First-principles data

SnBi2S4 in R-3m, no. 166 by r2SCAN+rVV10 → magnetic moment 0.0 Bohr magnetons per atom
PbSr3N in Pm-3m, no. 221 by r²SCAN → magnetic moment 0.1 Bohr magnetons per atom
ZrMgLa2O6 in P21/c, no. 14 by r²SCAN → magnetic moment 0.0 Bohr magnetons per atom
NiY3 in Cmcm, no. 63 by r²SCAN → magnetic moment 0.3 Bohr magnetons per atom
Be3ZnI4Br4 in C2, no. 5 by r2SCAN+rVV10 → magnetic moment 0.0 Bohr magnetons per atom
Ge3TeF6 in P1 by r2SCAN+D4 → magnetic moment 0.0 Bohr magnetons per atom
CrLiS2 in I41/amd, no. 141 by r2SCAN+rVV10 → magnetic moment 0.0 Bohr magnetons per atom
ScCsS2 in P63/mmc, no. 194 by r2SCAN+rVV10 → magnetic moment 0.0 Bohr magnetons per atom
zinc-blende AlN by HSE → magnetic moment 0.0 Bohr magnetons per atom
Re2AlB in Cmcm by r²SCAN → magnetic moment 0.0 Bohr magnetons per atom
CuZnC3N3 in Ima2, no. 46 by r²SCAN → magnetic moment 0.0 Bohr magnetons per atom
Ir2BaB2 in I4/mmm, no. 139 by GGA-PBE → magnetic moment 0.0 Bohr magnetons per atom
Au4BaSb2 in R-3m, no. 166 by r²SCAN → magnetic moment 0.0 Bohr magnetons per atom
AlFe3 in Fm-3m, no. 225 by r²SCAN → magnetic moment 1.9 Bohr magnetons per atom [expt.: saturation moment per atom = 1.3 μB]
Bi2Rb2S3F2 in C2/m, no. 12 by r2SCAN+rVV10 → magnetic moment 0.0 Bohr magnetons per atom
Ba4Rb3O in P4/mmm, no. 123 by r2SCAN+rVV10 → magnetic moment 0.1 Bohr magnetons per atom